{"compound": "Cd3MgTe4", "space_group": "#215", "system": "neutral tellurium vacancy (V_{Te}), Te-rich chemical potentials", "method": "r²SCAN+rVV10", "E_form [eV]": 3.0}
{"compound": "ZnCa4O5", "space_group": "#79", "system": "neutral calcium vacancy (V_{Ca}), Ca-rich chemical potentials", "method": "r2SCAN meta-GGA", "E_form [eV]": 8.7}
{"compound": "TiGeO4", "space_group": "#65", "system": "neutral oxygen vacancy (V_{O}), 4h site at (0.2, 0, 0.5), O-rich conditions", "method": "r2SCAN meta-GGA", "E_form [eV]": 4.5}
{"compound": "MgAg2SiTe4", "space_group": "#121", "system": "neutral silver vacancy (V_{Ag}), Ag-rich chemical potentials", "method": "r²SCAN+rVV10", "E_form [eV]": 0.3}
{"compound": "Ga16Pd7Hf6", "space_group": "#225", "system": "neutral hafnium vacancy (V_{Hf}), Hf-rich chemical potentials", "method": "r2SCAN meta-GGA", "E_form [eV]": 1.6}
{"compound": "CdI2-type zirconium(IV) selenide", "system": "neutral zirconium vacancy (V_{Zr}), Zr-rich chemical potentials", "method": "r²SCAN+rVV10", "E_form [eV]": 6.9}
{"compound": "Sn7Ti3O20", "space_group": "#65", "system": "neutral oxygen vacancy (V_{O}), 4i site at (0, 0.3, 0), O-rich conditions", "method": "r2SCAN meta-GGA", "E_form [eV]": 4.3}
{"compound": "Zr3SiO8", "space_group": "#121", "system": "neutral silicon vacancy (V_{Si}), Si-rich chemical potentials", "method": "r2SCAN meta-GGA", "E_form [eV]": 12.9}